Simulation summary

r2SCAN-D4//ωB97X-D3(BJ) predicts that gaseous Ir(PF3)⁻ (singlet, anion of: (trifluorophosphine)iridium) (remark: a ground state's spin is unsure) has an electronic energy of the triplet relative to the singlet of 0.21 eV.
B2GP-PLYP-D3(BJ)//ωB97X-D3(BJ) predicts that gaseous MoCp(CO)(NO) (name: carbonyl(cyclopentadienyl)(nitrosyl)molybdenum) has an electronic energy of the triplet relative to the singlet of 1.12 eV.
B2GP-PLYP-D3(BJ)//ωB97X-D3(BJ) gives gaseous IrCl(OH)⁺ (singlet, cation of: chloro(hydroxo)iridium) (remark: a ground state's spin is unsure) an electronic energy of the triplet relative to the singlet of 0.04 eV and an electronic energy of the quintet relative to the singlet of 0.05 eV.
r2SCAN-D4//ωB97X-D3(BJ) predicts that gaseous Ru(allyl)(CO)⁺ (singlet, cation of: (allyl)(carbonyl)ruthenium) has an electronic energy of the triplet relative to the singlet of 0.41 eV.
ωB97M-V//ωB97X-D3(BJ) gives gaseous ZrO(OH)⁻ (singlet, anion of: hydroxooxozirconium) an electronic energy of the triplet relative to the singlet of 0.61 eV.
r2SCAN-D4//ωB97X-D3(BJ) predicts that gaseous La(NH2) (name: amidolanthanum) has an electronic energy of the triplet relative to the singlet of 0.06 eV.
B2GP-PLYP-D3(BJ)//ωB97X-D3(BJ) predicts that gaseous Pd(acac)⁺ (singlet, cation of: (acetylacetonato)palladium) has an electronic energy of the triplet relative to the singlet of 0.45 eV.
ωB97M-V//ωB97X-D3(BJ) gives gaseous MoCp2(OMe)2 (name: bis(cyclopentadienyl)dimethoxomolybdenum) an electronic energy of the triplet relative to the singlet of 0.49 eV.
r2SCAN-D4//ωB97X-D3(BJ) gives gaseous HfCp2Me⁻ (singlet, anion of: bis(cyclopentadienyl)(methyl)hafnium) (remark: more diffuse functions might bind the anion more) an electronic energy of the triplet relative to the singlet of 0.08 eV.
ωB97M-V//ωB97X-D3(BJ) gives gaseous Rh(hfac)(C2H4) (name: (ethylene)(hexafluoroacetylacetonato)rhodium) an electronic energy of the triplet relative to the singlet of 0.32 eV.
B2GP-PLYP-D3(BJ)//ωB97X-D3(BJ) gives gaseous PtCl3⁻ (singlet, anion of: platinum trichloride) an electronic energy of the triplet relative to the singlet of 0.46 eV.
PBE0-D3(BJ)//ωB97X-D3(BJ) predicts that gaseous NbO(NH2)2⁻ (singlet, anion of: diamidooxoniobium) has an electronic energy of the triplet relative to the singlet of 0.27 eV.